calcium zinc palladium oxide (Ca₇Zn₈PdO₁₆) in Pmn2₁, #31, (021)-oriented surface | r2SCAN (remark: may be polar) | surface energy σ: 1.1 J/m²
lead molybdenum sulfide (PbMo₃S₆) in P6̄m2, #187, (0001)-oriented surface | r2SCAN+rVV10 | surface energy σ: 0.2 J/m²